the transition structure for formation of VHCl₃ and SiCl(CH₃)₃ via gas-phase ligand exchange of VCl₄ with SiH(CH₃)₃ (doublet pathway) was studied in ωB97X-D3(BJ), where its absolute value of the imaginary frequency equals 198 cm^-1, its length of the additional V-Si bond between the two reactants equals 2.97 Å, its Mayer bond index of the additional V–Si bond joining the two reactants equals 0.23, its q$_{Hirshfeld}$ (first reactant fragment) equals -0.18 e and its total spin population on the atoms of the first reactant equals 1.03.
Within ωB97X-D3(BJ), the transition state of the gas-phase abstraction Nb(CH3)3Cl2 + O → Nb(CH2)(CH3)2Cl2 + OH (triplet path) is found to have an absolute value of the imaginary frequency of 1410 cm^-1, a q$_{Hirshfeld}$ (first reactant fragment) of 0.09 e and a total spin population on the atoms of the first reactant of 0.53.
Within ωB97X-D3(BJ), the transition state of the gas-phase protolysis Ta(CH3)2Cl2I + HI → Ta(CH3)Cl2I2 + CH4 (singlet path) is found to have an absolute value of the imaginary frequency of 299 cm^-1 and a q$_{Hirshfeld}$ (first reactant fragment) of 0.01 e.
Within ωB97X-D3(BJ), the transition state of the gas-phase ligand exchange Ti(CH3)Cl3 + SiH2Cl2 → TiHCl3 + SiHCl2CH3 (singlet path) is found to have an absolute value of the imaginary frequency of 133 cm^-1, a length of the additional Ti-Si bond between the two reactants of 2.62 Å, a Mayer bond index of the additional Ti–Si bond joining the two reactants of 0.42, a length of the additional Ti-Cl bond between the two reactants of 2.68 Å, a Mayer bond index of the additional Ti–Cl bond joining the two reactants of 0.34 and a q$_{Hirshfeld}$ (first reactant fragment) of -0.07 e.
the transition state of the gas-phase oxygen transfer Rh(C2H4)2(acac) + N2O → RhO(C2H4)2(acac) + N2 (triplet path; acac: acetylacetonate) was studied in ωB97X-D3(BJ), where its absolute value of the imaginary frequency equals 567 cm^-1, its q$_{Hirshfeld}$ (first reactant fragment) equals 0.41 e and its total spin population on the atoms of the first reactant equals 0.79.
the transition state of the gas-phase protolysis RhCl3 + PH3 → Rh(PH2)Cl2 + HCl (triplet path) was studied in ωB97X-D3(BJ), where its absolute value of the imaginary frequency equals 1044 cm^-1, its q$_{Hirshfeld}$ (first reactant fragment) equals -0.24 e and its total spin population on the atoms of the first reactant equals 2.06.
Within ωB97X-D3(BJ), the transition state of the gas-phase silylation Ta(CH3O)5 + SiH4 → Ta(CH3O)4(SiH3) + CH3OH (singlet path) is found to have an absolute value of the imaginary frequency of 1177 cm^-1, a length of the additional Ta-H bond between the two reactants of 2.11 Å, a Mayer bond index of the additional Ta–H bond joining the two reactants of 0.15 and a q$_{Hirshfeld}$ (first reactant fragment) of 0.11 e.
Within ωB97X-D3(BJ), the transition state of the gas-phase protolysis Ru(EtCp)(dmpd) + HI → Ru(dmpd)I + EtCpH (singlet path; EtCpH: 1-ethylcyclopentadiene, dmpd: 2,4-dimethylpentadienyl) (remark: a structure keeps a stray imaginary mode) is found to have an absolute value of the imaginary frequency of 193 cm^-1 and a q$_{Hirshfeld}$ (first reactant fragment) of -0.04 e.
Within ωB97X-D3(BJ), the activated complex in the gas-phase protolytic reaction between RuCl₂(CO)₃ and N₂H₄ that yields Ru(NH₂NH)Cl(CO)₃ and HCl (singlet pathway, elementary step 1 of 2) is found to have an absolute value of the imaginary frequency of 208 cm^-1 and a q$_{Hirshfeld}$ (first reactant fragment) of -0.32 e.
Within ωB97X-D3(BJ), the transition state of the gas-phase protolysis WH2Cp2 + (CH3)2NNH2 → WH(CH3N(CH3)NH)Cp2 + H2 (on the singlet potential energy surface) is found to have an absolute value of the imaginary frequency of 471 cm^-1, a length of the additional W-H bond between the two reactants of 2.43 Å, a Mayer bond index of the additional W–H bond joining the two reactants of 0.14 and a q$_{Hirshfeld}$ (first reactant fragment) of -0.14 e.
the transition state of the gas-phase protolysis VCl4 + HN(CH3)2 → V(N(CH3)2)Cl3 + HCl (doublet path) was studied in ωB97X-D3(BJ), where its absolute value of the imaginary frequency equals 865 cm^-1, its q$_{Hirshfeld}$ (first reactant fragment) equals -0.25 e and its total spin population on the atoms of the first reactant equals 1.04.
Within ωB97X-D3(BJ), the transition state for the protolysis reaction TaI$_5$ + CH$_3$CH(CH$_3$)OH → Ta(CH$_3$CH(CH$_3$)O)I4 + HI in the gas phase (on the singlet potential energy surface) is found to have an absolute value of the imaginary frequency of 903 cm^-1 and a q$_{Hirshfeld}$ (first reactant fragment) of -0.04 e.